HSE06 hybrid DFT gives a Ge dangling bond (backed by three Ge) near the interface of HfO2 on Ge(001) (0.6 Å into the Ge from interface 2, the lower (001) face of Ge against HfO2) (remark: one site in one model) a net spin moment (charge state 0) of 1 μB, a length of the Ge atom's shortest bond, to Ge (charge state 0) of 2.447 Å, an intrinsic atomic orbital (IAO) charge of the Ge atom (charge state 0) of 0.00 e and a largest Hirshfeld spin of one atom, on Ge (charge state 0) of 0.51 μB. transition-state theory on r2SCAN+rVV10 gives the reaction O-H* + HfCl4 → O-HfCl3* + HCl at a full inhibitor layer of (dimethylamino)trimethylsilane (bound by SiMe3(NMe2) + H* → SiC3H9* + C2H7N; 3.0 per nm²), less one molecule per cell, on m-ZrO₂(1̄11) hydroxylated with 4.5 bridging OH nm⁻² (1.33 nm² supercell, gas pressure 10 Pa) (remark: not checked against measurements; with estimated vibrations) a Arrhenius activation energy of the reaction from the adsorbed state (250 °C) of 0.70 eV, a log10 of the prefactor of the reaction from the adsorbed state in s⁻¹ (250 °C) of 13.1, a log10 of the rate constant of the reaction from the adsorbed state in s⁻¹ (250 °C) of 6.3, a log10 of the reverse rate constant in s⁻¹ (250 °C) of 8.1, a Arrhenius activation energy of desorption of the gaseous product (250 °C) of 0.23 eV and a log10 of the prefactor of desorption of the gaseous product in s⁻¹ (250 °C) of 15.2. optB88-vdW//r2SCAN+rVV10 gives the reaction AcOH → C2H3O2* + H* (by C-H scission; AcOH = acetic acid) on W(110) (clean surface) (1.13 nm² of surface per supercell) (remark: not checked against measurements) a reaction energy (from the separated reactants to the adsorbed products, with the surface annealed) of -1.75 eV. LDA on r2SCAN+rVV10 geometries gives a free-standing HfO₂ slab (parent phase: monoclinic P21/c, orientation: (1̄11), cation layers: 6) (bare, doped with 1 La for Hf and 1 interstitial H per 44 Å² cell, dopants in the outermost cation layer) (remark: not checked against measurements) a solution energy (taking up hexagonal La2O3 and H2O and giving off monoclinic HfO2) of -2.070 eV per La and a change on doping in the vacuum-level step (face near the dopants minus far face) of -1.37 eV. HSE06 on r2SCAN geometries predicts that a Zn atom (bonded to 4 O; 2.45 Å from the defect) at interstitial H (charge +1; as a hydroxyl; nearest metals Zn at 2.4 Å, Zn at 2.4 Å, In at 2.6 Å, Zn at 2.8 Å and Zn at 2.9 Å) in amorphous In-Ga-Zn oxide (In:Ga:Zn = 3:1:1) (remark: such values missed their lab check; a learned potential made the glass) has a quadrupole coupling C_Q of ⁶⁷Zn of 25.0 MHz. B2GP-PLYP-D3(BJ)//ωB97X-D3(BJ) gives gaseous GeH2FCl (name: chlorofluorogermane) (remark: not checked against measurements) an adiabatic ionization energy of 11.44 eV, an adiabatic electron affinity of 0.56 eV and an anion vertical detachment energy of 2.81 eV. r2SCAN meta-GGA predicts that an O atom (bonded to 1 In and 2 Zn; 3.16 Å from the defect) at an O vacancy holding one H (charge +1; as H on metal; the missing O was bonded to 1 In and 3 Zn; nearest metals Zn at 1.9 Å, In at 1.9 Å, Zn at 2.1 Å, Zn at 2.6 Å and Zn at 3.3 Å) in amorphous indium-zinc oxide (1:1 In:Zn) (remark: not checked against measurements; a learned potential made the glass; without the cell's charged background, about 0.2 eV higher per unit of positive charge; with the core hole its sign may differ) has an initial-state O 1s binding-energy shift (relative to its element's mean in the defect-free film) of -0.13 eV and an initial-state O 1s binding-energy shift (relative to the same atom without the defect) of 0.05 eV. HSE06 on r2SCAN geometries predicts that an O atom (bonded to 3 In; 3.34 Å from the defect) at an O vacancy (charge 0; the missing O was bonded to 3 In and 1 Ga; nearest metals In at 1.5 Å, In at 2.1 Å, In at 2.4 Å, Ga at 2.8 Å and In at 3.7 Å) in amorphous InGaZnO₄ generated with a cooling rate of 270 K/ps (remark: such values missed their lab check; a learned potential made the glass) has a quadrupole coupling C_Q of ¹⁷O of 4.73 MHz. r2SCAN+rVV10 predicts that an inhibitor layer of pyrrole (bound by pyrrole + OH* → C4H4N* + H2O) on non-crystalline HfO₂ with 6.7 surface OH groups per square nanometer (1.19 nm² of surface per supercell) (remark: this method missed its lab check on layers' densities and losses; one patch of a glass that a learned potential made; the full layer is unfavourable at 200 °C and 100 Pa) has a saturation coverage (until sites run out or further molecules gain over 0.5 eV less than the first) of 3.3 molecules per nm². optB88-vdW//rev-vdW-DF2 predicts that the reaction Al(N(CH3)2)2(Cp)* → Al(N(CH3)2)(Cp)* + N(CH3)2* on Al-terminated θ-CuAl2(001) (remark: the same calculation in rev-vdW-DF2 missed its lab check) has an activation barrier from the adsorbed reactant of 0.64 eV and an energy of the transition state relative to the gas-phase reactant of -2.10 eV. rev-vdW-DF2 predicts that the band of the bend of OH bonded to Hf and Si (one mode per cell) at the reacting site after the step Hf-O-H* + ZrCl4 → Hf-O-ZrCl3* + HCl (earlier: HfCl4 binds at O-H and loses Cl as HCl, then H2O replaces the grafted group's Cl with OH, releasing HCl (three times)) on (101) surface of α-cristobalite SiO₂ with 4.9 Q³ silanols/nm² (computational cell 1.6 nm² in area) (remark: not checked against measurements; the product may have lower forms) has an infrared intensity (per cell, field normal to the surface) of 110 km/mol. HSE06 on r2SCAN geometries predicts that an O atom (bonded to 2 In, 1 Ga and 1 Zn; 3.69 Å from the defect) at an O vacancy holding one H (charge +1; as H on metal; the missing O was bonded to 2 In and 1 Ga; nearest metals Ga at 1.7 Å, In at 2.1 Å, In at 3.3 Å, In at 3.5 Å and Ga at 3.6 Å) in amorphous In-Ga-Zn oxide (In:Ga:Zn = 2:3:1) (remark: such values missed their lab check; a learned potential made the glass) has a quadrupole coupling C_Q of ¹⁷O of -2.82 MHz.